Compound  Space group  Case  lab value  Theory  Remark  Result
PbCl2  -  two-dimensional (2D) nanosheet, two layers, parallel, Cl over Pb  -  HSE06@PBE  -  calculated bandgap energy 4.0 eV
β-W-type Nb3In  -  -  -  PBEsol  doubtful: the average over energy may be far from the value at the Fermi level itself, and can even change the other way  mean density of states in a window of roughly ±0.4 eV centred on EF 1.320 states/eV per atom
Zr2GeSiO8  I-4, tetragonal  -  -  r²SCAN  -  mean atomic volume 10 A^3/atom
Si6GeCSn4  Pm  1 + 1 superlattice  -  revPBE  -  mean atomic volume 23 A^3/atom
NbYN2Se  P-6m2, hexagonal  -  -  PET-MAD-S 1.6 (machine-learned potential)  -  E_f -1.6 eV atom⁻¹
Hf2S2TeSe  P3m1, trigonal  1 + 1 superlattice  -  PBE+D3(BJ)  -  mass per unit volume 7.269 g/cc; avg. NN distance rNN 2.612 angstrom; unit cell dimension a 3.683 angstrom; c-axis lattice parameter 12.20 angstrom; average distance from Se to its 3 nearest neighbors 2.673 angstrom; average distance from Te to its 3 nearest neighbors 2.881 angstrom
MoSeTe  -  two-dimensional (2D) nanosheet, two layers, turned 180°, Se over Mo  -  PBE+D3(BJ)  -  calculated bandgap energy 0.7 eV
InAuSe2  -  two-dimensional (2D) nanosheet  -  PBE+D3(BJ)  -  E_f -0.1 eV atom⁻¹
YLuO3  P3m1  3 + 3 superlattice  -  mBJ  -  electron effective mass m* 1.21 mₑ
Sn2Cd2SSe2Te  Pmm2, orthorhombic  2 + 2 superlattice  -  MACE-MPA-0 (machine-learned potential)  -  E_f -0.4 eV atom⁻¹
ZrSnS4  Cmmm  -  -  SCAN  -  mean density of states in a window of roughly ±0.4 eV centred on EF 0.071 states/eV per atom
Nb3Sb  Pm-3n, cubic  -  -  PBEsol+SOC  -  mean density of states in a window of roughly ±0.4 eV centred on EF 0.607 states/eV per atom
HfSeTe  -  two-dimensional (2D) nanosheet, two layers, parallel, Te over Hf  -  PBE+D3(BJ)  -  unit cell dimension a 3.806 angstrom; avg. NN distance rNN 2.735 angstrom; thickness d from the bottommost to the topmost atom 9.934 angstrom; distance between the centres of the two layers 6.561 angstrom
K2TaNbO6  Fm-3m  1 + 1 superlattice  KTa0.5Nb0.5O3 (alloy): band gap = 3.6 eV  GW (G0W0@PBEsol)  -  calculated bandgap energy 2.9 eV
MoTiSe2S2  P3m1, trigonal  4 + 4 superlattice  -  rev-vdW-DF2  -  calculated bandgap energy 0.0 eV
WSSe  -  sheet, two layers, parallel, Se over W  -  LDA (VWN)  -  calculated bandgap energy 0.9 eV